Task: estimate the r²SCAN+rVV10 result for (2,4-dimethylpentadienyl)(ethylcyclopentadienyl)ruthenium adsorbed on a full inhibitor layer of acetic acid (bound by AcOH → C2H3O2* + ½ H2; 6.7 per nm²), less one molecule per cell, on bare Cu(111) (1.48 nm² cell) (remark: not checked against measurements).
Answer: molecular adsorption energy (negative if bound) -0.76 eV